At the r2SCAN level, Ni3Al2Si3 [Pmmn, #59] shows a ΔHf of -0.52 eV/atom.